First-principles data

Within r2SCAN, Ta11Cr (Cmmm, no. 65) (+1.6% biaxial strain in the (100) plane) is found to have a density of states within about 0.4 eV of the Fermi level of 1.204 states/eV per atom, an energy relative to the unstrained cell of 6.247 meV/atom and a mean in-plane stress, positive in tension of 3.505 GPa.
Within PBEsol, Cr2B (Fddd) (+3% uniaxial strain along [100]) (remark: doubtful: the average over energy may be far from the value at the Fermi level itself, and can even change the other way) is found to have a density of states within about 0.4 eV of the Fermi level of 0.823 states/eV per atom.
Ti5Al11 (P4mm, no. 99) (+3.6% uniaxial strain along [110], other dimensions held) was studied in r2SCAN, where its density of states within about 0.4 eV of the Fermi level equals 0.452 states/eV per atom, its energy relative to the unstrained cell equals 13.63 meV/atom and its uniaxial stress, positive in tension equals 7.563 GPa.
Within TASK, ordered TaTe1.75S0.25 (Pm, no. 6) (+1.5% biaxial strain in the (001) plane) is found to have a density of states within about 0.4 eV of the Fermi level of 0.450 states/eV per atom.
ZrTi3B2 (P1) (P1 order with 46% unlike pairs) was studied in HSE06, where its density of states within about 0.4 eV of the Fermi level equals 0.473 states/eV per atom.
NbSn2PtTe8 (P2/m, no. 10) was studied in LAK, where its density of states within about 0.4 eV of the Fermi level equals 0.470 states/eV per atom.
Within r2SCAN, V3Co4Ge4 (Immm, no. 71) is found to have a density of states within about 0.4 eV of the Fermi level of 0.932 states/eV per atom.
BaSnCuSe3 (P21/m) (+2% biaxial strain in the (010) plane, other dimensions held) was studied in HSE06, where its density of states within about 0.4 eV of the Fermi level equals 0.387 states/eV per atom.
LuNi4Cu3O12 (Im-3, no. 204) was studied in GAM, where its density of states within about 0.4 eV of the Fermi level equals 0.517 states/eV per atom.
Within SOGGA, MgNi2Ga (Pm-3m) is found to have a density of states within about 0.4 eV of the Fermi level of 0.541 states/eV per atom.
Within HSE12, Sn7SiC4 (P3m1) is found to have a density of states within about 0.4 eV of the Fermi level of 0.220 states/eV per atom.
Y3Ag2Al7 (R-3m) was studied in r2SCAN, where its density of states within about 0.4 eV of the Fermi level equals 0.341 states/eV per atom.